Computed values

GaAlN2 [P3m1], (11-20) surface, 6.3 Å film
functional: GGA-PBE
remark: doubtful: it includes the strain energy of another functional's geometry
surface energy per unit area: 2.00 J m-2

monoclinic ordered W0.8Mo0.2 [C2/m], (110) face, 12.7 Å film
functional: MACE-MPA-0 (machine-learned potential)
surface energy per unit area: 3.60 J m-2

orthorhombic PbSnS2 [Amm2], (010) face, 6.2 Å film
functional: PET-OMat-S (machine-learned potential)
surface energy per unit area: 0.40 J m-2

rock-salt scandium monoselenide [Fm-3m], (001) face, 21.6 Å film
functional: PW91
remark: doubtful: it includes the strain energy of another functional's geometry
surface energy per unit area: 0.24 J m-2

hexagonal LaY [P63/mmc], (10-10) face, 9.6 Å film
functional: r²SCAN
remark: doubtful: it includes the strain energy of another functional's geometry
surface energy per unit area: 0.94 J m-2

alpha-tungsten disilicide, (110) face, 13.6 Å film
functional: GGA-PBEsol
surface energy per unit area: 2.54 J m-2

Hg5SSe2Te2 [R3m], (11-20) surface, 6.8 Å film
functional: Stillinger-Weber (force field)
surface energy per unit area: 0.48 J m-2

tetragonal Mn2As [P4/nmm], (001) surface, 6.3 Å film
functional: r²SCAN
remark: doubtful: it includes the strain energy of another functional's geometry
surface energy per unit area: 0.90 J m-2

monoclinic Sc2InN3 [C2/m], (100) face, 4.7 Å film
functional: PET-MAD-S 1.6 (machine-learned potential)
surface energy per unit area: 2.66 J m-2

bcc iron, (001) face, 15.6 Å film
functional: MEAM (force field)
surface energy per unit area: 2.51 J m-2
experimental value: Fe (Im-3m): mean surface energy = 2.17 J/m²

L12 AuCu3, (111) face, 12.9 Å film
functional: PBEsol+D3
remark: doubtful: it includes the strain energy of another functional's geometry
surface energy per unit area: 2.18 J m-2

chalcopyrite CuGaSe2 [I-42d], (110) surface, 4.0 Å film
functional: PET-MAD-S 1.6+D3(BJ) (machine-learned potential)
surface energy per unit area: 0.51 J m-2

tetragonal BaCdPF [P4/nmm], (100) face, 13.1 Å film
functional: GGA-PBE
surface energy per unit area: 0.59 J m-2

cassiterite (stannic oxide), (100) face, 12.1 Å film
functional: SevenNet-l3i5 (machine-learned potential)
surface energy per unit area: 1.09 J m-2

CuSn4 [Ccce], (110) surface, 5.6 Å film
functional: PET-OMat-S (machine-learned potential)
surface energy per unit area: 0.35 J m-2

AuCu3-type ScIn3 [Pm-3m], (111) surface, 5.1 Å film
functional: PW91
remark: doubtful: it includes the strain energy of another functional's geometry
surface energy per unit area: 0.69 J m-2

orthorhombic GaNbO4 (gallium niobate) [Cmmm], (010) face, 10.0 Å film
functional: GGA-PBEsol
surface energy per unit area: 0.36 J m-2

CaFe2P2 [I4/mmm], (101) surface, 10.7 Å film
functional: GGA-PBE
remark: doubtful
surface energy per unit area: 1.70 J m-2

trigonal ZrTa2C3 [P-3m1], (11-20) face, 9.6 Å film
functional: r²SCAN
surface energy per unit area: 3.46 J m-2

rhombohedral GeSb2Se2Te2 [R-3m], (11-20) face, 8.5 Å film
functional: GGA-PBE
remark: doubtful: it includes the strain energy of another functional's geometry
surface energy per unit area: 0.29 J m-2

trigonal TiWN [P3m1], (11-20) face, 6.0 Å film
functional: GGA-PBE
surface energy per unit area: 2.65 J m-2

trigonal HfNbN2 [P-3m1], (11-20) face, 6.0 Å film
functional: r²SCAN
remark: doubtful: it includes the strain energy of another functional's geometry
surface energy per unit area: 2.63 J m-2

orthorhombic zinc dichloride, (010) face, 11.7 Å film
functional: GGA-PBEsol
surface energy per unit area: 0.27 J m-2

body-centered cubic molybdenum, (110) face, 6.6 Å film
functional: PET-OMat-S (machine-learned potential)
surface energy per unit area: 2.82 J m-2
experimental value: Mo (Im-3m): mean surface energy = 1.96 J/m² (at melting point)